Simulation summary

## NbMoSiGe (Pmm2)
r2SCAN results
E_f: -0.2 eV/atom

## ZrTiS4Br3Cl (P1)
HSE06+D3(BJ) results
E_f: -1.4 eV/atom

## RuIr (P-6m2)
OFR2 results
E_f: 0.0 eV/atom

## Zr2CO (Pmma)
HSE06 results
remark: doubtful: it includes the strain energy of another functional's geometry
E_f: -1.8 eV/atom

## Ti3W2Ru (P4/mmm)
WC results
remark: doubtful: it includes the strain energy of another functional's geometry
E_f: -0.2 eV/atom

## NbNi (P2_1/m)
LDA results
E_f: -0.2 eV/atom
experimental value: NbNi (phase not stated): formation enthalpy = -45.2 kJ/mol

## PbGeAs2 (I-42d)
r2SCAN results
E_f: 0.0 eV/atom

## As4Te5 (P21/m)
PBEsol+D3(BJ) results
remark: doubtful: it includes the strain energy of another functional's geometry
E_f: 0.2 eV/atom